r²SCAN gives NiPdGe2 [Pmc2_1] a bulk modulus of 143 GPa. r2SCAN+U predicts that BiNiSc2O6 [R3] has an electrons per atom (filled shells, Sc 3d) of 1.2, a band centre from the valence band top (filled shells, Sc 3d) of -3.54 eV, an electrons per atom (filled shells, O 2p) of 5.0 and a band centre from the valence band top (filled shells, O 2p) of -3.06 eV. r²SCAN gives CeEuOS2 [P4/nmm] a mean Bader charge (Ce) of 2.20 e, a mean Bader charge (Eu) of 1.66 e, a mean Bader charge (O) of -1.24 e and a mean Bader charge (S) of -1.31 e. r²SCAN predicts that Sr3Zn2Sn4 [C2/m] has a density of 5.65 g/cm³.